Q: What does r2SCAN+rVV10 give for a surface N atom (bonded to 2 Si, and to Hf of the adsorbate; level with the adsorbate-free surface's top heavy atom; one of 2 alike) beside reacted HfCl4 (split into Cl2Hf (on N and Si) and 2 × Cl (on Si)) on bare (10-10)-oriented β-Si3N4 surface (adsorbed at a surface density of 0.76 × 10¹⁴ per cm²) (remark: other products may be lower)?
A: The shortest N–Si bond length is 1.73 Å, the largest bonded N–Si distance is 1.74 Å and the bond length between surface N and adsorbate Hf is 2.01 Å.